Simulation summary

compound, symmetry, case, functional, remark, result
product complex for the gas-phase ligand-exchange reaction HfH3(CH3O) + SiH4 → HfH4 + SiH3OCH3, -, singlet state, ωB97M-V//ωB97X-D3(BJ), not checked against measurements, enthalpy at 298 K relative to the separated reactants 59.5 kJ/mol
α-quartz SiO2, P3221, "Al on Si's site next to As on Si's site, net spin 1 μB at charge -1 and 0 μB at charge -2", DD-r2SCAN, one charge is never the lowest (negative U); the pair isn't bound at some charges; such values missed their lab check, emission width at 0 K (electron capture at charge -1) 0.78 eV; emission width at 0 K (hole capture at charge -2) 0.69 eV
"amorphous multicomponent oxide with In, Ga and Zn cations in a mole ratio of 1:4:1", -, "Zn atom (with a share of the trapped electrons; neighbours O at 1.89, 1.95 and 2.09 Å; nearest metal In at 2.61 Å; 3.49 Å from the defect) at interstitial H (charge -1; as a hydroxyl; nearest metals Ga at 2.3 Å, Ga at 2.5 Å, Ga at 2.5 Å, Ga at 2.9 Å and In at 3.3 Å)", LAK on r2SCAN geometries, "such values missed their lab check; a learned potential made the glass; metals trap two of the electrons, and in HSE06 such forms are almost never as stable as charge +1; includes a lasting rearrangement of the glass", quadrupole coupling C_Q of ⁶⁷Zn 24.4 MHz; field-gradient asymmetry η 0.36
one absorbed water molecule (undissociated or split into a hydroxyl pair) in an amorphous oxide with cation ratio In:Ga:Zn = 1:2:1, -, "at a site beside a void where it rests at charge 0 as two hydroxyls, with O bonded to Ga at 1.96 Å, Ga at 1.98 Å, and O bonded to In at 2.22 Å, In at 2.27 Å, In at 2.28 Å, Fermi level at the conduction band minimum, against water vapour", r²SCAN, "a learned potential made the glass; not checked against measurements, and a related check on crystals missed; without dispersion; one site in one model", formation energy (charge 0) -1.78 eV
C at the Σ3 (112)[1-10] coherent twin boundary in bcc W, -, "interstitial solute, areal density 8.13 nm⁻²", LAK + Landauer transport, the same calculation in r2SCAN missed its lab check on pure metals' clean boundaries; may not be converged, specific resistance added to the clean boundary's 0.55 fΩ m²; specific resistance 1.65 fΩ m²; mean electron reflection probability 54.7 %; Landauer conductance per area 0.3312 ×10¹⁵ S/m²
"splitting of adsorbed SiI3N(C(CH3)(NCH3))(CH3) into surface-bound SiI3 and N,N'-dimethylacetamidinate fragments on the CoSi2(110) face terminated by both cobalt and silicon", -, "Me-amd: N,N'-dimethylacetamidinate", r2SCAN+rVV10//rev-vdW-DF2, "not checked against measurements; a lower, chelated state may have been missed", reaction energy (each species adsorbed separately) -2.13 eV
glassy InGaZnO4, -, "O atom (bonded to 1 In and 2 Ga; 3.99 Å from the defect) at interstitial H (charge -1; as a hydroxyl; nearest metals Ga at 2.6 Å, Ga at 2.7 Å, In at 2.9 Å, Ga at 3.0 Å and Ga at 3.4 Å)", LAK on r2SCAN geometries, "such values missed their lab check; a learned potential made the glass; metals trap two of the electrons, and in HSE06 such forms are almost never as stable as charge +1; includes a lasting rearrangement of the glass", quadrupole coupling C_Q of ¹⁷O 4.76 MHz
4H-SiC, No. 186, "Mg–C defect pair (Mg_Si–C_i), at a cubic (k) Si lattice site, total spin moment 0 μB in the 0 charge state and 1 μB in the -1 charge state", DD-r2SCAN, "other motions may carry the capture; such barriers missed their lab check, and real ones can be far lower", Marcus capture barrier (electron capture at charge 0) 0.21 eV
"initially bare α-Al2O3(0001), after adsorbing 7.3 HF per nm²", -, "reaction HF(g) → HF(surface, split or whole), 1.37 nm² cell", RPBE//r2SCAN+rVV10, "not checked against measurements; a rebuilt layer, which a real surface needn't reach", mean reaction energy (from 5.1 per nm² up to this coverage) -1.32 eV
Al(EtCp)Cl2 adsorbed on Al-terminated Ni2Al3(10-11), -, -, rev-vdW-DF2, this method missed its lab check on binding energies, harmonic free energy of adsorption at 10 Pa (200 °C) -1.21 eV; harmonic free energy of adsorption at 10 Pa (300 °C) -0.94 eV; harmonic free energy of adsorption at 10 Pa (400 °C) -0.68 eV
reaction AlH2(EtCp)* → AlH(EtCp)* + H* on Al-terminated NiAl(100), -, -, rev-vdW-DF2, "this method missed its lab check; an adsorbate's ring lies on the surface, and has nearly left its metal", activation barrier from the adsorbed reactant 0.66 eV
the reaction RhCl(CO)2* → Rh(CO)2* + Cl* on Rh(111) precovered with 11.9 Al per nm², -, 1.01 nm² cell, optB88-vdW//rev-vdW-DF2, the same calculation in rev-vdW-DF2 missed its lab check on clean surfaces' barriers; the search may have missed a lower arrangement of the layer, "energy of the transition state relative to the gas-phase reactant -4.17 eV; energy of the transition state less that on the clean surface, both relative to the gas -0.87 eV"